DFT results

DFT (r2SCAN) run on Ta4C2AsP (P-6m2) finished: reflectance (450 nm) = 45 %, reflectance (550 nm) = 51 %, reflectance (633 nm) = 53 %, reflectance (650 nm) = 53 %
r²SCAN+rVV10 shifted to the HSE06 gap run on C32H30N4O4 (P-1) finished: onset of direct absorption at 1 per μm = 4.76 eV, calculated onset above band gap = 0.05 eV, onset of direct absorption at 10 per μm = 5.12 eV, direct absorption at 589 nm = 0.00 per μm, efficiency of an ideal solar cell 0.5 μm thick by direct absorption = 0.0 %
DFT (r2SCAN) run on SrHg2CdF8 (I-4m2) finished: field gradient Vzz (F) = -3.86 ×10²¹ V/m², field gradient's asymmetry (F) = 0.19
DFT (r2SCAN) run on SrNi5Zn7 (Imm2) finished: field gradient Vzz (Sr) = 3.08 ×10²¹ V/m², field gradient's asymmetry (Sr) = 0.15, quadrupole coupling size (Sr) = 22.7 MHz, highest NQR line (Sr) = 3.77 MHz